First-principles data

Task: estimate the r2SCAN meta-GGA result for the point defect O_Cl (4-fold site) in rubidium silver bismuth chloride (Rb2AgBiCl6) (No. 87) (on 1 of 18 sublattice sites).
Answer: energy of substitution 1.62 eV